* clean Pt(111), one impact of a neutral 4 eV Xe atom, 45° off-normal incidence, aimed along a line 1.69 Å from one top-layer Pt atom and 0.41 Å from another, substrate temperature 0 K: r2SCAN molecular dynamics (remark: one trajectory, not a mean) peak depth of the impinging Xe relative to the slab's highest atom (negative on the vacuum side) -2.15 angstrom, projectile–Pt d_min over the whole run 2.29 angstrom, maximum Pt recoil energy in the slab 0.58 eV